orthorhombic Ru5RhAl6 intermetallic in Cmmm, no. 65 / r2SCAN / real part of the dielectric constant at a wavelength of 633 nm: -2.0 / imaginary part of the dielectric constant at a wavelength of 633 nm: 4.4
tetragonal erbium sulfide (ErS2) in P4/nmm, no. 129 / r2SCAN / real part of the dielectric constant at a wavelength of 633 nm: -0.80 / imaginary part of the dielectric constant at a wavelength of 633 nm: 1.3
YPdCuGa2 in I-4m2 / r2SCAN / real part of the dielectric constant at a wavelength of 633 nm: -9.9 / imaginary part of the dielectric constant at a wavelength of 633 nm: 5.4
orthorhombic Sr2PdAgIn4 intermetallic in Amm2, no. 38 / r2SCAN / real part of the dielectric constant at a wavelength of 633 nm: -1.1 / imaginary part of the dielectric constant at a wavelength of 633 nm: 18
Ca2Cu3Si5 in Ibam / r2SCAN / real part of the dielectric constant at a wavelength of 633 nm: 8.6 / imaginary part of the dielectric constant at a wavelength of 633 nm: 20
Y3V2N6 in I4/mmm / r2SCAN / real part of the dielectric constant at a wavelength of 633 nm: 13 / imaginary part of the dielectric constant at a wavelength of 633 nm: 7.7
YScMgCo in P4mm / r2SCAN / real part of the dielectric constant at a wavelength of 633 nm: 1.4 / imaginary part of the dielectric constant at a wavelength of 633 nm: 16
rhombohedral La2Pt15Au2 intermetallic in R-3m, no. 166 / r2SCAN / real part of the dielectric constant at a wavelength of 633 nm: -6.4 / imaginary part of the dielectric constant at a wavelength of 633 nm: 21
LaSc5Al3 in P63/mcm / r2SCAN / real part of the dielectric constant at a wavelength of 633 nm: -0.77 / imaginary part of the dielectric constant at a wavelength of 633 nm: 16
orthorhombic scandium selenide (Sc2Se) in Cmcm, no. 63 / r2SCAN / real part of the dielectric constant at a wavelength of 633 nm: 2.8 / imaginary part of the dielectric constant at a wavelength of 633 nm: 14
tetragonal scandium nickel aluminum silicide (Sc2Ni4AlSi3) in P-4m2, no. 115 / r2SCAN / real part of the dielectric constant at a wavelength of 633 nm: -0.43 / imaginary part of the dielectric constant at a wavelength of 633 nm: 11
La4Te3S in R-3m / r2SCAN+rVV10 / real part of the dielectric constant at a wavelength of 633 nm: 0.25 / imaginary part of the dielectric constant at a wavelength of 633 nm: 3.2